Calculated properties

We ran HSE06 at r2SCAN's lattice on the Sn_Si–N_i center in silicon-I (charge -1, Cs symmetry, local vibrational mode: the 2nd highest of 3) and found that its harmonic vibrational frequency (64-site supercell, single k-point) is 756 cm-1.
We ran rev-vdW-DF2 on the band of the Hf-O stretch of O bonded to two Al and Hf (mixed with the skeletal bend at Al bonded to six O; Al-O stretch of O bonded to two Al and Hf; one mode per cell) at the reacting site after the step O-H* + HfI4 → O-HfI3* + HI on hydroxyl-covered (0001) face of alpha-Al2O3 with 15.3 bridged OH groups/nm² (1.4 nm² surface cell) (remark: such values missed their lab check in r2SCAN+rVV10; the product may have lower forms) and found that its wave number (harmonic) is 748 cm-1.
When the N_O–F_i center in quartz (silica) [P3_221] (charge 0, C1 symmetry, local vibrational mode: the only one, shared by the defect's N and F, in a phonon gap) is calculated with PBEsol at r2SCAN's lattice (remark: its lab check passed, but had no case like this), the wave number within the harmonic approximation is 981 cm-1.
We ran r2SCAN+rVV10 on the band of the wag of NH2 bonded to Hf and Si (the lower in wavenumber of 2 such; one mode per cell) at the reacting site after the step N-HfCl3* + NH3 → N-HfCl2(NH2)* + HCl (earlier: HfCl4 binds at N-H and loses Cl as HCl) on (0001)-oriented β-Si3N4 with 6.0 NH2 and 6.0 NH surface species per nm² (1.5 nm² surface cell) (remark: such values missed their lab check in r2SCAN+rVV10; the product may have lower forms) and found that its wave number (harmonic) is 861 cm-1.